r²SCAN gives monoclinic Zr2CoNi6 intermetallic (C2/m) a bulk modulus B0 of 189 GPa.
r²SCAN gives BiPtSe (P213) a modulus of rigidity (G) of 36 GPa and an E of 97 GPa.
the study of adsorption in HSE06 (starting from r2SCAN's structures) gives the double perovskite strontium nickel tungstate (101) surface (I4/m) a ΔE_ads(H2O) at the HSE06 level of -0.74 eV, a ΔE_ads(NH3) at the HSE06 level of -0.73 eV and a ΔEad(H2O) − ΔEad(NH3) from hybrid DFT (HSE06) of -0.01 eV.
r2SCAN+rVV10 gives monoclinic HLiO3PRb (C2) a modulus of rigidity (G) of 16 GPa and an E of 42 GPa.